| Compound | Space group | Theory | Result |
|---|---|---|---|
| Mg5SSe3Te | R3m | r2SCAN | hole mass (harmonic mean over directions) 0.521 m_e |
| monoclinic Ba$_4$ClF$_7$ | Pm | LDA | calculated smallest direct gap 5.639 eV |